Calculations on interstitial Cr in HfZrO4 (P21) (an ordered alloy) with r²SCAN yield a net atomic charge of Cr from Bader analysis, defect charge state +5 of 2.13 e, a net atomic charge of Cr from Bader analysis, defect charge state +4 of 1.96 e, a net atomic charge of Cr from Bader analysis, defect charge state +3 of 1.74 e, a net atomic charge of Cr from Bader analysis, defect charge state +2 of 1.46 e, a net atomic charge of Cr from Bader analysis, defect charge state -1 of 0.68 e and a net atomic charge of Cr from Bader analysis, defect charge state -2 of 0.52 e.